First-principles data

Task: estimate the HSE06 on r2SCAN geometries result for the 24 Ga atoms in amorphous Ga-Zn-O with Ga:Zn = 1:2 (quenched structure 6, no defects) (remark: such values missed their lab check; a learned potential made the glass).
Answer: average magnitude of the ⁷¹Ga quadrupole coupling constant C_Q over all Ga atoms 16.3 MHz, mean abs(C_Q) of ⁷¹Ga (20 sites, Ga–O CN = 4) 16.0 MHz and mean abs(C_Q) of ⁷¹Ga (4 sites, Ga–O CN = 5) 18.0 MHz

Task: estimate the r2SCAN+rVV10 result for tetragonal (P42/nmc) Hf0.5Zr0.5O2 with N on 3.12% of the anion sites and compensating vacancies on 1.56% of the O sites (clamped to the polar phase's (111) plane at -2% biaxial strain, in its own lowest orientation, one quasi-random Hf16Zr16O61N2 cell) (remark: the tetragonal cell is distorted, and is tetragonal only on average).
Answer: average transverse effective charge Z*T of Hf 5.26 e, average transverse effective charge Z*T of Zr 5.34 e, average transverse effective charge Z*T of O -2.67 e and average transverse effective charge Z*T of N -3.28 e

Task: estimate the rev-vdW-DF2 result for an ordered monolayer of the amine C18H39N (R-NH2 → RNH2*, R = octadecyl) on bare tetragonal SrTiO3(001), SrO-ended (packing density 3.3 molecules/nm², 1 per supercell).
Answer: tail gauche bond count 0 per cell, ⟨N_bonds⟩ (molecule–surface) 2 per molecule and average distance from the adsorbate's N to the surface Sr atoms it is bonded to 2.99 Å

Task: estimate the harmonic transition-state theory on optB88-vdW//rev-vdW-DF2 result for the decomposition of surface-bound MoOCl3 to surface-bound MoOCl2 and Cl on Mo(110) with 7.1 coadsorbed CH3 per nm² (lateral cell area: 1.12 nm²) (remark: the same calculation in rev-vdW-DF2 missed its lab check on clean surfaces' barriers; the layer rearranges into a higher form than its reference, and a lower one may exist; the barrier may be too high, as the path starts above the reactants' lowest state; the saddle has no imaginary mode on a rigid slab; an earlier saddle may be higher; may be too fast, as any rise to the separated fragments isn't counted).
Answer: log10(k1/s⁻¹), forward step, T = 200 °C 1.1, log10(k1/s⁻¹), forward step, T = 300 °C 3.1 and log10(k1/s⁻¹), forward step, T = 400 °C 4.6

Q: What does HSE06 give for rhodium incorporated on the indium sublattice in c-In2O3 (charge +1, spin 1/2, on the In site with 6 O at a mean 2.18 Å, about Ci symmetry)?
A: The sum of In atomic spin populations is 0.01 electrons, the sum of O atomic spin populations is 0.22 electrons and the sum of Rh atomic spin populations is 0.77 electrons.

Q: What does r2SCAN ΔSCF on r2SCAN+rVV10 geometries give for an Al atom (bonded to 2 C and 2 Cl) of intact adsorbed [AlMe2Cl]2 on α-cristobalite SiO2(101) with 4.9 single silanols per nm² (coverage 0.61 per nm²) (remark: its lab check passed, but had no case like this; partly dissociated, with a bond stretched by over 18%; its calibration, in a metal, may not carry over)?
A: The Al 2p3/2 core-level binding energy (CLBE, from the surface's pre-adsorption vacuum level, aligned to one measured peak) is 79.25 eV.

Q: What does r2SCAN ΔSCF give for an In atom (with a share of the trapped electrons; neighbours O at 2.08, 2.20, 2.24 and 2.25 Å; nearest metal Zn at 2.71 Å; 2.08 Å from the defect) at an O vacancy (charge 0; the missing O was bonded to 3 In and 1 Zn; nearest metals Zn at 1.6 Å, In at 2.1 Å, In at 2.3 Å, In at 2.8 Å and In at 2.9 Å) in amorphous 5:1:6 indium-gallium-zinc oxide (remark: not checked against measurements; a learned potential made the glass)?
A: The In 3d core-level shift (CLS) from the mean In binding energy in the pristine film is -0.54 eV.

Q: What does PBE0-D3(BJ)/SMD//B3LYP-D4 give for HF-induced splitting of Al(OH)F(H2O)-OAl(OH)2(H2O) (Al2O3 model cluster) at its Al–O bond with H3O⁺ as co-reactant under aqueous conditions (route starting with metal binding of the new group, in 1 M pre-associated etchant with 3 extra explicit solvent waters) (remark: this method missed its lab check; includes the metal's uptake of water; the metal may hold too few waters; forms with a further bridge, which can be much lower, were left out)?
A: The Gibbs free energy change at 25 °C from the separated reactants to transition state 1 (Al-F bond-forming step) is -43.6 kJ/mol, the G_rel(TS2) at 25 °C (Al–O bond rupture, isolated reactants = 0) is -54.0 kJ/mol and the product-complex free energy at 25 °C, referenced to the free reactants is -78.0 kJ/mol.

Q: What does r2SCAN-D4//ωB97X-D3(BJ) give for the gas-phase dissociative electron attachment e⁻ + Mo(acac)3 → Mo(acac)2⁻ (rearranged) + acac (acac: acetylacetonato) (remark: not checked against measurements; a ground state's spin is unsure)?
A: The thermodynamic energy threshold E_thr at 0 K is 3.40 eV.

Task: estimate the ωB97M-V//ωB97X-D3(BJ) result for the gas-phase ionizing electron–SbCl2(NiPr2) collision yielding SbCl2 + NiPr2⁺ + 2e (fragment ion rearranged) (remark: not checked against measurements).
Answer: thermodynamic energy threshold E_thr at 0 K 6.99 eV

Q: What does r2SCAN on r2SCAN+rVV10 geometries give for the reaction Si-Si + NH3 → Si-NH2 + H-Si of one molecule with one Si-Si bond in amorphous silicon nitride with excess silicon and 13 at.% incorporated H (SiN:H, simulated as Si52N56H16) (at one 2.37 Å bond picked as typical, with the attacked Si bonded to 2 N and 2 Si, and the leaving Si to 1 H, 2 N and 1 Si at angles of 100°, 114° and 119° to the bond) (remark: barely checked against measurements; the glass is a bond-switching model; other bonds change too; probably about 0.2 eV too low, to judge by coupled cluster on molecules; the highest of 2 saddles; a higher saddle may lie on the way)?
A: The E(TS) − E(free molecule) − E(empty glass) is 3.09 eV and the ΔE‡ relative to the molecule's lowest minimum beside the bond is 3.43 eV.

Q: What does DD-PBE0 on HSE06 geometries give for a fluorine–phosphorus defect pair (F_N–P_N) in wurtzite GaN (space group P6_3mc) (charge +1, spin 1/2, about C1 symmetry, nucleus: Ga with 4 N at 1.93 to 1.95 Å, 5.17 Å from the atom with the most spin) (remark: this charge is never the stable one; the isotropic part lacks core polarization)?
A: The Fermi contact term for ⁶⁹Ga is 47.8 MHz and the dipolar hyperfine coupling T(⁶⁹Ga) (A∥ = A_iso + 2T) is 3.01 MHz.

Task: estimate the ωB97X-D3(BJ) result for the gas-phase abstraction Ru(CH3)Cp(CO)2 + CH3 → Ru(CH2)Cp(CO)2 + CH4.
Answer: activation entropy ΔS‡ at 298 K and 1 bar for the doublet pathway from isolated reactants -134.4 J/(mol K) and zero-point energy correction to the activation enthalpy from separated reactants (doublet pathway) -2.5 kJ/mol

Task: estimate the r2SCAN+rVV10 result for a BaTiO3(001) thin-film capacitor (polar tetragonal P4mm phase) with O-terminated IrO2(110) electrodes at zero bias (short circuit) (11 cation planes thick, ending in BaO, rutile IrO2 strained to fit the film, single domain, polarity named as it started, planes counted from the interface that the polarization points away from) (remark: not checked against measurements; the film didn't stay uniform, so its phase and any polarization are only the starting ones; an interface reacted).
Answer: DOS at the Fermi level in cation layer 7 2e-06 per eV per cation, DOS at the Fermi level in cation layer 8 0.00017 per eV per cation, DOS at the Fermi level in cation layer 9 0.00015 per eV per cation, DOS at the Fermi level in cation layer 10 0.0035 per eV per cation and DOS at the Fermi level in cation layer 11 0.019 per eV per cation

Task: estimate the HSE06 on r2SCAN geometries result for an O atom (bonded to 2 In and 2 Zn; 3.03 Å from the defect) at interstitial H (charge +1; as a hydroxyl; nearest metals Zn at 2.4 Å, Zn at 2.6 Å, In at 2.7 Å, In at 2.9 Å and In at 2.9 Å) in amorphous In-Zn-O with In:Zn = 2:1 (remark: such values missed their lab check; a learned potential made the glass; the sign means little, as η is near 1).
Answer: NQCC C_Q for ¹⁷O 2.06 MHz

Task: estimate the rev-vdW-DF2 result for the reaction SiBr2* → SiBr* + Br* on Si-terminated Mo5Si3(110) (remark: this method missed its lab check).
Answer: activation energy from the adsorbed reactant 0.57 eV and transition-state level on the energy profile, with the gas-phase reactant as zero -2.07 eV

Q: What does PBEsol ΔSCF on r2SCAN+rVV10 geometries give for a Zn atom (bonded to 2 C, and to N of the surface) of intact adsorbed ZnMe2 on clean TiN(100) (areal coverage of 0.86 per square nanometer) (remark: not checked against measurements)?
A: The core-level Zn 2p3/2 binding-energy shift (relative to Zn bonded to 2 C in gaseous ZnMe2, after adding the adsorbate-free surface's work function) is -3.78 eV.

Task: estimate the r²SCAN result for a Zn atom (bonded to 4 O; 2.80 Å from the defect) at interstitial H (charge +1; as a hydroxyl; nearest metals Zn at 2.5 Å, Zn at 2.5 Å, Zn at 2.6 Å, Zn at 2.8 Å and Zn at 2.9 Å) in amorphous Ga-Zn-O with Ga:Zn = 1:5 (remark: not checked against measurements; a learned potential made the glass; includes a lasting rearrangement of the glass; without the cell's charged background, about 0.2 eV higher per unit of positive charge; with the core hole its sign may differ).
Answer: ΔEB(Zn 1s, initial state) with respect to the pristine-film Zn average -0.35 eV and change in the atom's initial-state Zn 1s binding energy on introducing the defect -0.06 eV

Task: estimate the RPBE-D3//r2SCAN+rVV10 result for BF3 adsorbed on bare hexagonal La2O3(0001) (coverage 0.83 per nm², intact) (remark: not checked against measurements).
Answer: Ead (negative values indicate attraction to the surface) -1.92 eV

Task: estimate the HSE06 result for Ge on Al's site next to N on O's site in α-Al2O3 (space group R-3c) (charge +1, spin 1/2, about C1 symmetry, nucleus: Al with 5 O at 1.86 to 1.98 Å and 1 N at 1.92 Å, 1.92 Å from the atom with the most spin).
Answer: ²⁷Al quadrupolar coupling constant -3.94 MHz, nuclear quadrupole coupling asymmetry η 0.65, N↑ − N↓ in the atom's Voronoi cell 0.000 electrons, s-projected spin magnetization within the atom's PAW sphere -0.002 electrons, p-orbital spin population in the atom's PAW sphere -0.004 electrons and atomic d spin population ρd (PAW sphere) 0.001 electrons

Task: estimate the one-shot HSE06 on r2SCAN+rVV10 orbitals and geometries result for an M-phase (P21/c) ZrO2 (001) film with 6 layers of metal ions and vacuum on both sides (2×1 cell, bare, 1 Mg_Zr + 1 V_O per 54 Å² cell, dopants in the second cation layer) (remark: not checked against measurements).
Answer: solution energy of Mg taking up rock-salt MgO and giving off monoclinic ZrO2 0.832 eV per Mg

Task: estimate the PBE0-D3(BJ)//ωB97X-D3(BJ) result for the product complex of the gas-phase protolysis Sc(acac)3 + HCl → Sc(acac)2Cl + Hacac (singlet; Hacac: acetylacetone (enol), acac: acetylacetonate) (remark: not checked against measurements).
Answer: ΔH(298 K) relative to separated reactants -39.5 kJ/mol

Q: What does ωB97M-V//ωB97X-D3(BJ) give for NbHF4 + AlH3 → NbH2F3 + AlH2F (gas-phase ligand exchange) (remark: not checked against measurements)?
A: The reaction enthalpy ΔHr (298 K) is -15.2 kJ/mol, the reaction Gibbs free energy (T = 100 °C, p = 1 bar) is -20.3 kJ/mol, the reaction Gibbs free energy (T = 200 °C, p = 1 bar) is -21.6 kJ/mol, the reaction Gibbs free energy (T = 300 °C, p = 1 bar) is -22.8 kJ/mol and the reaction Gibbs free energy (T = 400 °C, p = 1 bar) is -24.0 kJ/mol.

Task: estimate the LDA on r2SCAN+rVV10 geometries result for a freestanding (011)-oriented Hf0.5Zr0.5O2 thin film 8 cation layers thick, cut from the ferroelectric orthorhombic Pca2_1 phase (polar axis along [001], Hf and Zr ordered in alternate layers, 1×2 supercell, F⁻ adsorbates (positive face) paired with substitutional F_O (negative face), 3 of each per 75 Å²) (remark: not checked against measurements; it may have no barrier to the lower form; only metastable).
Answer: electron potential energy in vacuum outside the positive polar surface minus that outside the negative one -0.03 eV